Calculated properties

amorphous InGaZnO4, Zn atom (bonded to 4 O; 3.59 Å from the defect) at an O vacancy (charge 0; the missing O was bonded to 3 In and 1 Ga; nearest metals In at 1.9 Å, In at 2.0 Å, In at 2.5 Å, Ga at 2.5 Å and Ga at 2.9 Å)
functional: LAK on r2SCAN geometries
remark: such values missed their lab check; a learned potential made the glass
quadrupole coupling C_Q of ⁶⁷Zn: 23.9 MHz